| formula | space group | case | measured | method | calculated band-gap energy [eV] |
|---|---|---|---|---|---|
| ordered Zr0.75Ti0.25O2 | I-42m, No. 121 | - | - | mBJ | 4.4 |
| Al3Ag2 | I4/mmm, No. 139 | - | - | DFT-HSE06 | 0.0 |
| kotulskite (PdTe) | P63/mmc | +0.75% shear strain between [1-100] and [0001] | unstrained PdTe (NiAs type, P63/mmc): band gap 0 eV (a metal, no gap) | v2-sregTM | 0.0 |
| C4H4I2 | P-1 | - | - | evGW0@r2SCAN | 5.2 |